Simulation summary

## C26H26Br2O2P2 (space group P-1)
r2SCAN results
r²SCAN energy gap without spin-orbit interaction: 3.47 eV

## C2O2Cl2 (space group No. 61)
r2SCAN results
r²SCAN energy gap without spin-orbit interaction: 2.98 eV

## BiCl3 (space group No. 162)
r2SCAN results
r²SCAN energy gap without spin-orbit interaction: 3.43 eV

## PaTlK2Se4 (space group No. 10)
r2SCAN results
r²SCAN energy gap without spin-orbit interaction: 0.86 eV

## kesterite SnZnAg2Te4
r2SCAN results
r²SCAN energy gap without spin-orbit interaction: 0.45 eV

## CsLiTiBr6 (space group P312)
r2SCAN results
r²SCAN energy gap without spin-orbit interaction: 1.97 eV

## Li5Ca9B7O21F2 (space group No. 1)
r2SCAN results
r²SCAN energy gap without spin-orbit interaction: 4.90 eV

## C4H9N7 (space group P21/m)
r2SCAN results
r²SCAN energy gap without spin-orbit interaction: 5.38 eV

## Ti2ZnBaO6 (space group No. 15)
r2SCAN results
r²SCAN energy gap without spin-orbit interaction: 3.62 eV

## Na3Lu(CO3)3 (space group Ama2)
r2SCAN results
r²SCAN energy gap without spin-orbit interaction: 5.69 eV

## Yb3P6O6N8 (space group No. 147)
r2SCAN results
r²SCAN energy gap without spin-orbit interaction: 0.65 eV

## RbK3Zn2H8 (space group P-3m1)
r2SCAN results
r²SCAN energy gap without spin-orbit interaction: 3.59 eV